Simulation summary

* m-HfO$_{2}$, C-Zr pair (CO–ZrHf), charge -1, spin 1/2, on the O site with 4 Hf at a mean 2.20 Å, about C1 symmetry, nucleus: Hf with 6 O at 2.04 to 2.27 Å and 1 C at 2.27 Å, 2.27 Å from the atom with the most spin: r2SCAN on HSE06 geometries (remark: this charge is never the stable one; the isotropic part lacks core polarization) Hf-177 isotropic HFCC 117 MHz, dipolar ¹⁷⁷Hf hyperfine coupling constant T (A∥ = a$_{iso}$ + 2T) 16.2 MHz